DFT results

formula & space group & system & functional & result \\
\hline
tetragonal FeCoPtNi(110) slab & P4mm, tetragonal & slab thickness = 3.7 Å & DFT-LDA & calculated band gap 0.00 eV \\
NiCdSn$_2$ & - & (10$\bar{1}$0)-oriented slab, around 7 Å in thickness, indices relative to the ordered structure's axes, outermost Sn exchanged for Ge & DFT-LDA & work function 4.40 eV \\
TaNbCN & P3m1 & neutral C-on-N antisite (next to 3 Nb and 3 Ta), 32-atom cell, from the pure elements & DFT (PBEsol) & formation energy 1.18 eV \\
trigonal CoPdNi & P3m1, trigonal & - & r2SCAN meta-GGA & calculated band gap 0.00 eV \\
orthorhombic Na$_3$Sb & Cmcm, orthorhombic & Bi$_{\mathrm{Sb}}$, doped at 1 in 8, biaxially strained by -1.2% in the (11$\bar{2}$0) plane & DFT (PBEsol) & substitution energy 0.21 eV \\
trigonal Ge$_2$SiC(11$\bar{2}$0) slab & P3m1, trigonal & slab thickness = 7.2 Å & DFT (PBE) & surface energy 0.61 J/m2 \\
trigonal B$_3$PAsSb(11$\bar{2}$0) slab & P3m1, trigonal & slab thickness = 6.8 Å & WC & ionization potential 4.98 eV \\
MnNi2Al & Fm-3m & (110) surface, 4.0 Å film & DFT (PBEsol) & mean distance to the nearest neighbour 2.413 Å; distance between the film's outermost nuclei 2.246 Å; shortest distance between two atoms 2.402 Å \\